Calculated properties

LDA run on rhombohedral Al2GaLuO6 in R3, no. 146 finished: mean electron effective mass = 0.38 electron masses
PBE+D3(BJ) run on monoclinic CdMgO4Zn2 in Cm, no. 8 finished: mean electron effective mass = 0.18 electron masses
SCAN run on tetragonal BaHf2O6Sr in P4/mmm, no. 123 finished: mean electron effective mass = 0.48 electron masses
GLLB-SC run on monoclinic Cd4Mg3Se3Te5Zn in Pm, no. 6 finished: mean electron effective mass = 0.14 electron masses